DFT results

We ran MACE-MPA-0 (machine-learned potential) on TiCoRhAl (space group I-4m2) and found that its volume is 13.5 Å³ per atom.